Relaxed structures from a DFT study of the reaction O-H* + Ti(NMe2)4 → O-Ti(NMe2)3* + HNMe2 (first ligand exchange) on hydroxylated MgO(111), with 13.1 bridging OH per nm²

They can include metastable forms, forms that only their symmetry keeps from distorting, and reference structures, such as a clean host or a free molecule. Many lattices were held, and may come from another functional. Learned potentials proposed many of the starting structures, and made any amorphous part.

A slab (8 C, 48 H, 36 Mg, 4 N, 48 O and 1 Ti atoms), relaxed in r2SCAN+rVV10 with the first 36 atoms held:
145
Lattice="10.2758 0 0 -5.1379 8.8991 0 0 0 27.5" pbc="T T F"
H 0.854 1.482 6
H 5.992 1.482 6
H 3.423 2.966 6
H 8.561 2.966 6
H 0.854 4.449 6
H 5.992 4.449 6
H -1.714 5.932 6
H 3.423 5.932 6
H 0.854 7.415 6
H 5.992 7.415 6
H -1.715 8.898 6
H 3.424 8.898 6
O 0.855 1.48 6.954
O 5.993 1.48 6.954
O 3.424 2.963 6.954
O 8.562 2.963 6.954
O 0.855 4.446 6.954
O 5.993 4.446 6.954
O -1.714 5.929 6.954
O 3.424 5.929 6.954
O 0.855 7.412 6.954
O 5.993 7.412 6.954
O -1.714 8.896 6.954
O 3.424 8.896 6.954
Mg 2.567 1.48 8.017
Mg 7.705 1.48 8.017
Mg -0.002 2.963 8.017
Mg 5.136 2.963 8.017
Mg 2.567 4.446 8.017
Mg 7.705 4.446 8.017
Mg -0.002 5.93 8.017
Mg 5.136 5.93 8.017
Mg -2.57 7.413 8.017
Mg 2.567 7.413 8.017
Mg -0.002 8.896 8.017
Mg 5.136 8.896 8.017
O 4.283 1.475 9.236
O 9.417 1.483 9.236
O 1.711 2.961 9.23
O 6.852 2.964 9.234
O 4.281 4.447 9.227
O -0.855 4.45 9.239
O 1.709 5.932 9.235
O 6.847 5.928 9.23
O -0.857 7.411 9.236
O 4.274 7.414 9.238
O -3.429 8.896 9.228
O 1.711 8.898 9.235
Mg 3.414 0 10.43
Mg 0.854 1.478 10.448
Mg 5.999 1.485 10.446
Mg 3.427 2.968 10.44
Mg 0.858 4.439 10.439
Mg 5.989 4.446 10.449
Mg -1.726 5.919 10.432
Mg 3.43 5.926 10.441
Mg 0.861 7.419 10.435
Mg 5.987 7.415 10.447
Mg 8.565 0.003 10.451
Mg 8.563 2.964 10.455
O 2.571 1.473 11.643
O 5.136 2.965 11.642
O 2.57 4.443 11.624
O 5.131 5.931 11.65
O -2.581 7.412 11.625
O 10.275 -0.001 11.652
O 7.705 1.482 11.659
O 0.003 2.97 11.657
O -2.566 4.451 11.655
O 0.012 5.947 11.677
O 2.537 7.423 11.67
O 0.015 8.868 11.676
Mg 4.271 1.491 12.844
Mg 1.735 5.911 12.819
Mg -0.921 7.387 12.774
Mg 1.726 -0.001 12.894
Mg 6.883 0.021 12.879
Mg -0.842 1.478 12.894
Mg 1.715 2.967 12.865
Mg 6.845 2.97 12.882
Mg -0.853 4.44 12.901
Mg 4.268 4.463 12.901
Mg 6.841 5.922 12.88
Mg 4.291 7.406 12.886
O 0.878 1.487 13.935
O 5.97 1.47 13.911
O 3.422 2.956 13.913
O 8.562 2.96 13.927
O 5.989 4.443 13.935
O 0.883 4.487 13.909
O -1.697 5.951 13.903
O 3.382 5.952 13.899
O -4.262 7.416 13.922
O -1.637 8.864 13.907
O 3.434 8.888 13.921
O 0.846 7.553 14.43
H 0.122 8.214 14.511
H 5.77 1.594 14.838
H 1.123 4.48 14.835
H 3.143 6.046 14.842
H 0.882 1.481 14.892
H 3.403 2.954 14.87
H 8.564 2.955 14.883
H 5.964 4.488 14.89
H -1.722 6.072 14.851
H 5.974 7.407 14.878
H -1.588 8.841 14.874
H 3.428 8.792 14.873
H 7.398 1.375 15.741
H -0.562 4.568 15.765
H 4.79 6.208 16.23
H 3.52 4.295 16.411
Ti 0.991 7.397 16.431
H -2.862 8.568 16.478
H 3.541 1.596 16.567
N 2.709 6.241 16.645
H 4.126 7.812 16.619
H -2.136 6.962 16.717
N -0.74 8.554 16.701
C 7.652 1.216 16.79
H 5.295 1.568 16.84
H 1.789 4.343 16.82
C -0.639 4.712 16.844
H 8.757 1.301 16.873
C 4.055 6.748 16.856
C 2.746 4.834 16.992
C -2.055 8.013 17
C 4.364 1.053 17.075
H -1.717 4.692 17.108
H -0.199 3.825 17.34
N -0.023 5.942 17.256
N 2.062 8.832 17.258
H 7.248 2.06 17.382
H 4.385 6.615 17.902
H 3.009 4.676 18.054
H -2.298 8.085 18.076
H 4.184 1.194 18.158
C 2.42 8.656 18.648
C -0.125 6.124 18.684
H 8.614 0.024 18.825
H -1.157 5.964 19.036
H 0.149 7.146 18.971
H 2.295 7.615 18.959
H 0.525 5.426 19.242
H 6.95 0.392 19.316

A slab (8 C, 48 H, 36 Mg, 4 N, 48 O and 1 Ti atoms), relaxed in r2SCAN+rVV10 with the first 36 atoms held:
145
Lattice="10.2758 0 0 -5.1379 8.8991 0 0 0 27.5" pbc="T T F"
H 0.854 1.482 6
H 5.992 1.482 6
H 3.423 2.966 6
H 8.561 2.966 6
H 0.854 4.449 6
H 5.992 4.449 6
H -1.714 5.932 6
H 3.423 5.932 6
H 0.854 7.415 6
H 5.992 7.415 6
H -1.715 8.898 6
H 3.424 8.898 6
O 0.855 1.48 6.954
O 5.993 1.48 6.954
O 3.424 2.963 6.954
O 8.562 2.963 6.954
O 0.855 4.446 6.954
O 5.993 4.446 6.954
O -1.714 5.929 6.954
O 3.424 5.929 6.954
O 0.855 7.412 6.954
O 5.993 7.412 6.954
O -1.714 8.896 6.954
O 3.424 8.896 6.954
Mg 2.567 1.48 8.017
Mg 7.705 1.48 8.017
Mg -0.002 2.963 8.017
Mg 5.136 2.963 8.017
Mg 2.567 4.446 8.017
Mg 7.705 4.446 8.017
Mg -0.002 5.93 8.017
Mg 5.136 5.93 8.017
Mg -2.57 7.413 8.017
Mg 2.567 7.413 8.017
Mg -0.002 8.896 8.017
Mg 5.136 8.896 8.017
O 4.285 1.471 9.239
O 9.414 1.483 9.23
O 1.711 2.962 9.224
O 6.851 2.962 9.233
O 4.282 4.445 9.225
O -0.854 4.454 9.238
O 1.709 5.933 9.235
O 6.85 5.929 9.225
O -0.854 7.413 9.24
O 4.273 7.412 9.233
O -3.427 8.895 9.225
O 1.707 8.897 9.24
Mg 8.554 0 10.447
Mg 0.849 1.487 10.423
Mg 3.428 2.966 10.435
Mg 8.561 2.966 10.446
Mg 0.862 4.449 10.442
Mg 5.992 4.445 10.441
Mg -1.717 5.931 10.446
Mg 3.424 5.924 10.443
Mg 5.99 7.405 10.427
Mg -1.714 8.888 10.438
Mg 5.997 1.48 10.455
Mg 0.86 7.415 10.451
O 2.567 1.479 11.627
O 0.001 2.97 11.641
O 5.132 2.96 11.645
O -2.567 4.448 11.647
O 2.571 4.442 11.626
O 5.141 5.929 11.636
O -2.576 7.407 11.634
O 5.132 8.898 11.627
O 7.703 1.477 11.663
O 0.017 5.951 11.688
O 2.546 7.422 11.667
O 0.005 8.875 11.706
Mg 1.69 0.013 12.788
Mg 1.714 2.971 12.847
Mg 4.249 1.475 12.861
Mg 9.42 1.481 12.869
Mg 6.844 2.962 12.868
Mg -0.849 4.448 12.873
Mg 4.279 4.446 12.879
Mg 1.739 5.936 12.874
Mg 6.851 5.926 12.867
Mg -0.837 7.407 12.885
Mg 4.297 7.403 12.851
Mg 1.722 8.884 12.924
O 0.869 1.481 13.898
O 5.954 1.468 13.914
O 3.419 2.948 13.916
O -1.711 2.969 13.911
O 6.003 4.44 13.927
O 0.88 4.457 13.91
O -1.705 5.949 13.91
O 3.452 5.931 13.88
O -4.231 7.44 13.928
O -1.739 8.86 13.93
O 3.456 8.882 13.915
O 0.931 7.423 14.333
H -2.317 8.443 14.575
H 1.108 4.456 14.839
H 3.189 6.006 14.819
H 5.781 7.36 14.845
H 0.846 1.465 14.853
H 5.865 1.626 14.85
H -1.657 2.989 14.864
H 3.362 2.967 14.87
H 5.963 4.49 14.881
H -1.687 5.937 14.864
H 3.457 8.784 14.867
H 4.29 0.218 15.482
H 7.544 1.514 15.603
H -0.607 4.599 15.713
Ti 1.135 7.403 16.119
H 4.836 6.039 16.217
H 3.419 4.198 16.432
H -2.192 7.389 16.423
N 4.399 0.024 16.491
H 4.244 7.69 16.536
C 7.791 1.275 16.637
N 2.751 6.2 16.559
H 2.28 0.128 16.693
H 8.897 1.341 16.728
H 5.376 1.891 16.719
H 1.689 4.388 16.801
C -0.724 4.888 16.758
C 4.112 6.639 16.802
C -2.019 8.347 16.916
C 2.677 4.817 16.972
H -1.81 4.951 16.978
N -0.051 6.129 17.039
N 2.177 8.867 17.008
C 4.594 1.297 17.189
H 3.671 1.896 17.198
H 7.399 2.075 17.294
H -0.346 4.056 17.382
H 4.399 6.522 17.863
H 2.908 4.69 18.047
H -2.011 8.172 17.994
H 4.895 1.119 18.226
C 2.517 8.64 18.399
C -0.071 6.381 18.464
H 3.574 8.886 18.596
H 0.221 7.411 18.696
H 2.37 7.596 18.684
H -1.081 6.235 18.881
H 0.607 5.707 19.017
H 7.057 0.374 19.08

A slab (8 C, 48 H, 36 Mg, 4 N, 48 O and 1 Ti atoms), relaxed in r2SCAN+rVV10 with the first 36 atoms held:
145
Lattice="10.2758 0 0 -5.1379 8.8991 0 0 0 27.5" pbc="T T F"
H 0.854 1.482 6
H 5.992 1.482 6
H 3.423 2.966 6
H 8.561 2.966 6
H 0.854 4.449 6
H 5.992 4.449 6
H -1.714 5.932 6
H 3.423 5.932 6
H 0.854 7.415 6
H 5.992 7.415 6
H -1.715 8.898 6
H 3.424 8.898 6
O 0.855 1.48 6.954
O 5.993 1.48 6.954
O 3.424 2.963 6.954
O 8.562 2.963 6.954
O 0.855 4.446 6.954
O 5.993 4.446 6.954
O -1.714 5.929 6.954
O 3.424 5.929 6.954
O 0.855 7.412 6.954
O 5.993 7.412 6.954
O -1.714 8.896 6.954
O 3.424 8.896 6.954
Mg 2.567 1.48 8.017
Mg 7.705 1.48 8.017
Mg -0.002 2.963 8.017
Mg 5.136 2.963 8.017
Mg 2.567 4.446 8.017
Mg 7.705 4.446 8.017
Mg -0.002 5.93 8.017
Mg 5.136 5.93 8.017
Mg -2.57 7.413 8.017
Mg 2.567 7.413 8.017
Mg -0.002 8.896 8.017
Mg 5.136 8.896 8.017
O 4.279 1.48 9.234
O 9.417 1.479 9.234
O 1.712 2.963 9.234
O 6.849 2.963 9.233
O -0.858 4.448 9.233
O 4.279 4.445 9.232
O 1.711 5.929 9.234
O 6.85 5.93 9.232
O -0.858 7.412 9.234
O 4.28 7.414 9.232
O -3.427 8.896 9.234
O 1.711 8.896 9.233
Mg 0.856 1.479 10.444
Mg 5.993 1.481 10.443
Mg 3.425 2.963 10.443
Mg 8.56 2.963 10.443
Mg 0.856 4.448 10.443
Mg 5.992 4.445 10.441
Mg -1.715 5.931 10.442
Mg 3.423 5.93 10.441
Mg 0.854 7.412 10.443
Mg 5.994 7.413 10.442
Mg -1.716 8.896 10.445
Mg 3.423 8.895 10.44
O -0.001 2.965 11.643
O 5.137 5.928 11.638
O 2.565 7.413 11.65
O 2.566 1.478 11.658
O 7.704 1.48 11.655
O 5.138 2.96 11.655
O 2.57 4.45 11.658
O 7.702 4.445 11.654
O -0.001 5.932 11.657
O -2.569 7.415 11.655
O -0.002 8.896 11.65
O 5.139 8.894 11.656
Mg 4.279 1.481 12.863
Mg 9.418 1.478 12.86
Mg 1.712 2.966 12.863
Mg 6.845 2.968 12.886
Mg -0.858 4.447 12.858
Mg 4.283 4.453 12.867
Mg 1.718 5.933 12.885
Mg 6.844 5.925 12.86
Mg -0.859 7.412 12.868
Mg 4.285 7.411 12.856
Mg -3.429 8.889 12.89
Mg 1.712 8.896 12.858
O 0.852 1.49 13.921
O 5.989 1.474 13.933
O -1.703 2.961 13.919
O 3.425 2.964 13.926
O 0.848 4.442 13.922
O 5.99 4.453 13.937
O -1.716 5.929 13.925
O 3.435 5.937 13.931
O 0.853 7.421 13.935
O 5.989 7.4 13.929
O -1.708 8.898 13.939
O 3.422 8.895 13.925
H 3.486 0.01 14.892
H 5.978 1.389 14.884
H 0.791 1.552 14.871
H -1.664 2.969 14.871
H 3.436 2.959 14.881
H 0.829 4.436 14.876
H 5.831 4.463 14.882
H -1.765 5.899 14.878
H 3.546 6.082 14.87
H 6.015 7.217 14.868
H 0.825 7.465 14.889
H 3.419 8.84 14.879
H 1.568 0.068 16.026
H 6.969 2.822 16.103
H 1.645 5.952 16.185
H 2.71 4.562 16.29
H 7.668 4.379 16.521
H 5.037 8.739 16.543
H -1.876 7.186 16.608
H 4.617 2.364 16.654
C 7.027 3.578 16.899
C 2.316 5.404 16.865
C -4.199 8.636 16.864
N 5.71 4.082 17.226
N -3.904 7.264 17.215
H 2.348 8.104 17.212
N 3.383 6.263 17.332
C 4.8 2.997 17.54
C -2.498 7.075 17.512
H 1.118 0.416 17.717
H 1.703 5.019 17.699
H 7.513 3.116 17.776
Ti 5.213 5.857 17.771
H 3.828 3.376 17.874
H -2.314 6.08 17.933
C 2.856 7.462 17.953
H 5.198 2.344 18.335
H -2.143 7.811 18.252
H 3.656 8.057 18.408
H 2.127 7.226 18.746
N 5.397 5.961 19.689
H -4.038 7.882 19.794
H 4.508 4.076 19.984
C 5.922 7.069 20.452
C 4.956 4.893 20.557
H 5.789 4.467 21.141
H -3.483 6.768 21.06
H 5.171 7.472 21.152
H 4.2 5.243 21.28

A slab (8 C, 48 H, 36 Mg, 4 N, 48 O and 1 Ti atoms), relaxed in r2SCAN+rVV10 with the first 36 atoms held:
145
Lattice="10.2758 0 0 -5.1379 8.8991 0 0 0 27.5" pbc="T T F"
H 0.854 1.482 6
H 5.992 1.482 6
H 3.423 2.966 6
H 8.561 2.966 6
H 0.854 4.449 6
H 5.992 4.449 6
H -1.714 5.932 6
H 3.423 5.932 6
H 0.854 7.415 6
H 5.992 7.415 6
H -1.715 8.898 6
H 3.424 8.898 6
O 0.855 1.48 6.954
O 5.993 1.48 6.954
O 3.424 2.963 6.954
O 8.562 2.963 6.954
O 0.855 4.446 6.954
O 5.993 4.446 6.954
O -1.714 5.929 6.954
O 3.424 5.929 6.954
O 0.855 7.412 6.954
O 5.993 7.412 6.954
O -1.714 8.896 6.954
O 3.424 8.896 6.954
Mg 2.567 1.48 8.017
Mg 7.705 1.48 8.017
Mg -0.002 2.963 8.017
Mg 5.136 2.963 8.017
Mg 2.567 4.446 8.017
Mg 7.705 4.446 8.017
Mg -0.002 5.93 8.017
Mg 5.136 5.93 8.017
Mg -2.57 7.413 8.017
Mg 2.567 7.413 8.017
Mg -0.002 8.896 8.017
Mg 5.136 8.896 8.017
O 4.28 1.481 9.234
O 9.417 1.479 9.234
O 1.711 2.963 9.234
O 6.848 2.963 9.234
O -0.858 4.446 9.233
O 4.28 4.445 9.233
O 1.711 5.93 9.233
O 6.85 5.929 9.232
O -0.856 7.412 9.232
O 4.279 7.414 9.232
O -3.427 8.897 9.232
O 1.712 8.896 9.234
Mg 0.854 1.48 10.442
Mg 5.994 1.481 10.446
Mg 3.425 2.963 10.443
Mg 8.559 2.961 10.445
Mg 0.855 4.447 10.444
Mg 5.991 4.444 10.441
Mg -1.711 5.929 10.438
Mg 3.422 5.931 10.442
Mg 0.856 7.412 10.443
Mg 5.992 7.414 10.438
Mg -1.713 8.898 10.44
Mg 3.423 8.895 10.443
O -0.003 2.96 11.648
O 5.133 5.933 11.636
O -2.566 7.415 11.642
O -0.002 8.898 11.649
O 2.568 1.48 11.652
O 7.704 1.48 11.656
O 5.139 2.963 11.66
O 2.568 4.449 11.655
O 7.704 4.443 11.655
O 0.001 5.926 11.652
O 2.564 7.413 11.656
O 5.138 8.893 11.657
Mg 6.85 5.926 12.839
Mg 4.281 1.481 12.872
Mg 9.418 1.478 12.867
Mg 1.712 2.961 12.859
Mg 6.843 2.971 12.896
Mg -0.859 4.444 12.867
Mg 4.278 4.452 12.865
Mg 1.715 5.928 12.887
Mg -0.857 7.413 12.853
Mg 4.282 7.408 12.869
Mg -3.425 8.893 12.87
Mg 1.712 8.896 12.863
O 0.855 1.481 13.926
O 5.993 1.472 13.938
O -1.71 2.961 13.935
O 3.42 2.962 13.926
O 0.849 4.436 13.922
O 5.985 4.466 13.931
O -1.715 5.938 13.914
O 3.431 5.929 13.941
O 0.851 7.418 13.928
O 5.999 7.399 13.917
O -1.711 8.891 13.929
O 3.426 8.894 13.93
H 5.824 4.699 14.846
H 3.442 0.03 14.883
H 6.024 1.423 14.891
H 0.866 1.484 14.881
H 8.581 2.894 14.887
H 3.427 3.015 14.88
H 0.838 4.333 14.871
H -1.71 5.925 14.868
H 3.475 6.062 14.888
H -4.133 7.282 14.853
H 0.729 7.441 14.874
H 3.402 8.874 14.884
H 7.569 4.42 15.992
H 1.488 5.846 16.045
H 5.383 3.065 16.086
H 5.196 8.425 16.191
H 2.009 8.239 16.375
H -3.395 8.829 16.536
H 2.475 4.625 16.847
C 7.29 4.845 16.969
C 2.022 5.613 16.979
H -2.605 5.87 17.022
C -4.396 8.735 16.991
C 5.309 3.492 17.099
N 5.852 4.837 17.158
H 0.435 0.848 17.313
N 3.029 6.612 17.268
C 2.447 7.937 17.341
H 4.252 3.486 17.391
H 3.198 8.682 17.619
H 5.84 2.819 17.794
H 7.8 4.253 17.751
H 1.279 5.543 17.792
Ti 4.791 6.233 17.95
N -4.405 7.8 18.093
H 1.639 7.984 18.092
H -2.489 8.277 18.841
C -3.539 8.203 19.174
H 1.317 0.293 19.572
N 4.522 5.59 19.731
H 6.287 4.456 19.794
H 2.698 6.592 20
H -3.588 7.481 19.991
C 5.431 4.706 20.426
C 3.377 5.931 20.545
H 4.937 3.765 20.719
H 2.811 5.034 20.845
H 5.814 5.168 21.35
H 3.681 6.445 21.472

A slab (8 C, 48 H, 36 Mg, 4 N, 48 O and 1 Ti atoms), relaxed in r2SCAN+rVV10 with the first 36 atoms held:
145
Lattice="10.2758 0 0 -5.1379 8.8991 0 0 0 27.5" pbc="T T F"
H 0.854 1.482 6
H 5.992 1.482 6
H 3.423 2.966 6
H 8.561 2.966 6
H 0.854 4.449 6
H 5.992 4.449 6
H -1.714 5.932 6
H 3.423 5.932 6
H 0.854 7.415 6
H 5.992 7.415 6
H -1.715 8.898 6
H 3.424 8.898 6
O 0.855 1.48 6.954
O 5.993 1.48 6.954
O 3.424 2.963 6.954
O 8.562 2.963 6.954
O 0.855 4.446 6.954
O 5.993 4.446 6.954
O -1.714 5.929 6.954
O 3.424 5.929 6.954
O 0.855 7.412 6.954
O 5.993 7.412 6.954
O -1.714 8.896 6.954
O 3.424 8.896 6.954
Mg 2.567 1.48 8.017
Mg 7.705 1.48 8.017
Mg -0.002 2.963 8.017
Mg 5.136 2.963 8.017
Mg 2.567 4.446 8.017
Mg 7.705 4.446 8.017
Mg -0.002 5.93 8.017
Mg 5.136 5.93 8.017
Mg -2.57 7.413 8.017
Mg 2.567 7.413 8.017
Mg -0.002 8.896 8.017
Mg 5.136 8.896 8.017
O 4.281 1.479 9.234
O 9.417 1.48 9.234
O 1.709 2.963 9.23
O 6.849 2.963 9.233
O -0.858 4.446 9.232
O 4.281 4.447 9.233
O 1.711 5.93 9.232
O 6.848 5.93 9.234
O -0.857 7.414 9.232
O 4.281 7.411 9.232
O -3.427 8.896 9.233
O 1.711 8.896 9.234
Mg 0.854 1.482 10.441
Mg 5.994 1.478 10.443
Mg 3.421 2.964 10.44
Mg 8.562 2.963 10.442
Mg 0.854 4.445 10.44
Mg 5.993 4.446 10.442
Mg -1.713 5.932 10.443
Mg 3.425 5.93 10.441
Mg 0.854 7.413 10.443
Mg 5.991 7.412 10.443
Mg -1.713 8.894 10.442
Mg 3.424 8.894 10.445
O 2.567 1.486 11.647
O 5.136 2.964 11.648
O 2.564 4.442 11.646
O -0.004 5.931 11.645
O 2.573 7.414 11.649
O 5.134 8.895 11.648
O 7.704 1.479 11.655
O -0.003 2.964 11.656
O 7.707 4.447 11.65
O 5.137 5.928 11.66
O -2.566 7.413 11.651
O -0.001 8.892 11.662
Mg 1.71 5.93 12.843
Mg -3.426 8.896 12.843
Mg 4.28 1.482 12.856
Mg 9.418 1.478 12.867
Mg 1.708 2.968 12.881
Mg 6.85 2.962 12.859
Mg -0.857 4.448 12.865
Mg 4.277 4.447 12.865
Mg -3.424 5.93 12.87
Mg -0.852 7.412 12.889
Mg 4.277 7.406 12.887
Mg 1.711 8.891 12.881
O 3.417 0.006 13.925
O 8.565 0 13.936
O 0.86 1.468 13.919
O 5.99 1.487 13.928
O 3.427 2.959 13.932
O 8.562 2.964 13.93
O 5.993 4.441 13.929
O 0.855 4.46 13.929
O -1.717 5.923 13.931
O 3.409 5.92 13.927
O -4.273 7.421 13.918
O 0.866 7.406 13.935
H 8.567 0.009 14.89
H 3.309 0.155 14.861
H 0.84 1.447 14.872
H 5.92 1.49 14.88
H 3.483 3.026 14.883
H 8.518 2.969 14.884
H 6.082 4.385 14.877
H 0.774 4.556 14.876
H 3.303 5.788 14.87
H -1.69 5.951 14.884
H 1.023 7.243 14.866
H -4.229 7.478 14.869
H -0.669 7.819 15.933
H 5.221 5.954 15.999
H 6.794 0.105 16.277
H 0.076 2.776 16.275
H 1.801 3.125 16.269
H 4.22 7.293 16.537
H 4.624 3.627 16.728
C 0.934 3.012 16.927
C 4.665 6.349 16.861
C -0.493 7.38 16.925
H -0.975 6.399 16.952
N 0.922 7.244 17.2
N 3.642 5.419 17.29
C 1.604 8.521 17.266
H 1.1 2.138 17.583
C 4.206 4.125 17.621
H 2.629 8.393 17.634
N 0.69 4.217 17.685
H 5.383 6.559 17.672
H -0.982 8.024 17.678
H -1.396 3.938 17.872
Ti 1.85 5.734 17.903
H 6.233 0.312 17.959
H 3.445 3.458 18.044
H 5.023 4.209 18.357
C -0.501 4.102 18.498
H -0.666 5.013 19.082
H -0.436 3.258 19.203
N 1.941 6.16 19.779
H 0.268 7.428 19.8
H 3.642 4.975 20.132
C 1.002 6.998 20.487
C 2.935 5.609 20.672
H 1.51 7.83 21.005
H 3.516 6.403 21.172
H 0.453 6.432 21.259
H 2.474 4.998 21.466

A slab (8 C, 48 H, 36 Mg, 4 N, 48 O and 1 Ti atoms), relaxed in r2SCAN+rVV10 with the first 36 atoms held:
145
Lattice="10.2758 0 0 -5.1379 8.8991 0 0 0 27.5" pbc="T T F"
H 0.854 1.482 6
H 5.992 1.482 6
H 3.423 2.966 6
H 8.561 2.966 6
H 0.854 4.449 6
H 5.992 4.449 6
H -1.714 5.932 6
H 3.423 5.932 6
H 0.854 7.415 6
H 5.992 7.415 6
H -1.714 8.898 6
H 3.424 8.898 6
O 0.855 1.48 6.954
O 5.993 1.48 6.954
O 3.424 2.963 6.954
O 8.562 2.963 6.954
O 0.855 4.446 6.954
O 5.993 4.446 6.954
O -1.714 5.929 6.954
O 3.424 5.929 6.954
O 0.855 7.412 6.954
O 5.993 7.412 6.954
O -1.714 8.896 6.954
O 3.424 8.896 6.954
Mg 2.567 1.48 8.016
Mg 7.705 1.48 8.016
Mg -0.002 2.963 8.016
Mg 5.136 2.963 8.016
Mg 2.567 4.446 8.016
Mg 7.705 4.446 8.016
Mg -0.002 5.93 8.016
Mg 5.136 5.93 8.016
Mg -2.57 7.413 8.016
Mg 2.567 7.413 8.016
Mg -0.002 8.896 8.016
Mg 5.136 8.896 8.016
O 4.279 1.481 9.231
O 9.418 1.48 9.234
O 1.711 2.964 9.234
O 6.849 2.964 9.231
O -0.859 4.445 9.234
O 4.279 4.446 9.233
O 1.712 5.929 9.233
O 6.849 5.928 9.232
O -0.859 7.411 9.229
O 4.279 7.414 9.233
O -3.428 8.896 9.231
O 1.712 8.895 9.232
Mg 0.855 1.48 10.442
Mg 5.994 1.483 10.439
Mg 3.423 2.965 10.442
Mg 8.559 2.964 10.445
Mg 0.855 4.447 10.445
Mg 5.992 4.445 10.443
Mg -1.715 5.928 10.44
Mg 3.424 5.93 10.444
Mg 0.855 7.409 10.438
Mg 5.992 7.411 10.442
Mg -1.717 8.895 10.434
Mg 3.424 8.896 10.442
O 2.564 1.478 11.648
O 7.702 1.485 11.65
O 5.14 2.963 11.646
O -0.001 5.926 11.646
O 5.136 5.93 11.647
O -2.573 7.414 11.645
O -0.005 8.892 11.638
O 0 2.963 11.653
O 2.57 4.449 11.662
O 7.703 4.446 11.661
O 2.567 7.413 11.656
O 5.136 8.894 11.655
Mg 4.279 1.475 12.841
Mg -0.861 7.413 12.845
Mg 9.418 1.482 12.858
Mg 1.714 2.962 12.877
Mg 6.842 2.965 12.891
Mg -0.858 4.446 12.869
Mg 4.284 4.449 12.869
Mg 1.716 5.929 12.881
Mg 6.846 5.924 12.867
Mg 4.28 7.411 12.871
Mg -3.428 8.893 12.871
Mg 1.707 8.893 12.854
O 8.556 0.002 13.919
O 0.852 1.477 13.932
O 5.984 1.464 13.916
O 3.436 2.952 13.912
O 8.565 2.957 13.934
O 0.85 4.445 13.93
O 5.988 4.45 13.945
O -1.709 5.938 13.918
O 3.429 5.928 13.949
O 0.843 7.415 13.917
O 5.995 7.406 13.929
O -1.71 8.895 13.924
H 8.505 0.163 14.858
H 5.895 1.364 14.86
H 0.855 1.488 14.887
H 3.534 2.89 14.858
H -1.668 2.979 14.888
H 0.846 4.468 14.884
H 5.849 4.495 14.893
H -1.695 6.024 14.868
H 3.57 6.055 14.888
H 6.015 7.318 14.879
H 0.781 7.365 14.868
H -1.735 8.897 14.878
H 2.365 7.717 16.045
H 6.609 2.647 16.136
H -2.572 4.766 16.116
H 4.814 8.414 16.146
H 2.749 4.27 16.151
H 2.452 2.612 16.714
C 2.351 3.678 16.988
H 1.268 3.891 17.047
H 5.153 2.39 17.132
C 6.128 2.887 17.096
C 7.263 4.98 17.103
C 2.492 7.303 17.057
H -3.112 6.067 17.196
H 1.812 6.452 17.16
C 4.78 8.008 17.169
N 5.98 4.321 17.25
N 3.863 6.893 17.288
H 5.798 7.708 17.443
H 2.179 8.076 17.779
H 4.494 8.832 17.847
H 6.757 2.456 17.896
H -2.297 4.644 17.873
Ti 4.457 5.219 18.03
N 3.023 3.99 18.229
H 2.611 2.168 19.214
C 2.507 3.257 19.357
H 1.435 3.459 19.514
N 5.043 5.642 19.799
H 6.44 4.082 19.921
H 3.773 7.3 20.001
H 3.046 3.537 20.265
C 6.052 4.904 20.527
C 4.524 6.749 20.573
H 6.898 5.549 20.814
H 5.323 7.453 20.859
H 5.643 4.478 21.458
H 4.053 6.4 21.506
